Simulation summary

* Ga6P3As2Sb (Cm), -1% biaxial strain in the (010) plane: GFN1-xTB (tight binding) E(ε) − E(0) 1.908 meV/atom, average in-plane stress (σ_xx + σ_yy)/2 (tensile > 0) -1.278 GPa
* AgCr₂InO₈ (#82), under biaxial strain of +0.8% in the (001) plane: DFT (PBE) (remark: doubtful) E(ε) − E(0) 0.517 meV/atom, average in-plane stress (σ_xx + σ_yy)/2 (tensile > 0) 0.956 GPa
* wurtzite BeSe (P63mc), -3% biaxial strain in the (0001) plane: GFN1-xTB (tight binding) E(ε) − E(0) 23.69 meV/atom, average in-plane stress (σ_xx + σ_yy)/2 (tensile > 0) -7.882 GPa
* MgZnO2 (Pmmn), +1.2% uniaxial strain along [001]: PET-OMAD-S (machine-learned potential) E(ε) − E(0) 1.067 meV/atom, stress along the uniaxial loading direction (positive for tension) 2.952 GPa
* CSi (#119), under biaxial strain of +1% in the (001) plane: DFT (PBEsol) (remark: doubtful) E(ε) − E(0) 1.958 meV/atom
* ordered W₀.₇₅Mo₀.₂₅Se₂ (#25), +4.5% (010) biaxial strain, out-of-plane dimension fixed: PET-OMAD-S+D3(BJ) (machine-learned potential) E(ε) − E(0) 57.29 meV/atom, average in-plane stress (σ_xx + σ_yy)/2 (tensile > 0) 9.862 GPa
* TiTaO4 (I-4m2), +2% uniaxial strain along [100], other dimensions held: MACE-MPA-0 (machine-learned potential) E(ε) − E(0) 3.381 meV/atom, stress along the uniaxial loading direction (positive for tension) 4.362 GPa
* PtS₂ (#164), under biaxial strain of +0.8% in the (0001) plane: PBE+D3(BJ) E(ε) − E(0) 1.722 meV/atom, average in-plane stress (σ_xx + σ_yy)/2 (tensile > 0) 1.972 GPa
* beta-N₄Si₃, uniaxial ε_[0001] = +1%, ε_⊥ = 0: DFT (PBE) E(ε) − E(0) 1.624 meV/atom, stress along the uniaxial loading direction (positive for tension) 5.074 GPa
* As₂NiSn (#160), [11-20] axis strained uniaxially by -1%: PET-OMAD-S (machine-learned potential) E(ε) − E(0) 0.301 meV/atom, stress along the uniaxial loading direction (positive for tension) -0.455 GPa
* AlCu₂GaTe₄ (#82), uniaxial ε_[100] = +2.4%, ε_⊥ = 0: MACE-MPA-0+D3(BJ) (machine-learned potential) E(ε) − E(0) 3.535 meV/atom, stress along the uniaxial loading direction (positive for tension) 1.715 GPa
* wurtzite AlSb, +2% (10-10) biaxial strain, out-of-plane dimension fixed: DFT (PBE) E(ε) − E(0) 8.571 meV/atom, average in-plane stress (σ_xx + σ_yy)/2 (tensile > 0) 2.209 GPa